First-principles data

r2SCAN+rVV10 gives a surface Cu atom (bonded to 9 Cu, and to N of the adsorbate; 0.1 Å above the adsorbate-free surface's top heavy atom) beside intact adsorbed SiH3(NEt2) on adsorbate-free Cu(111) (coverage 1.14 per nm²) a shortest bond length Cu-Cu of 2.49 Å, a longest bond length Cu-Cu of 2.63 Å and a bond length Cu-N (to the adsorbate) of 2.22 Å.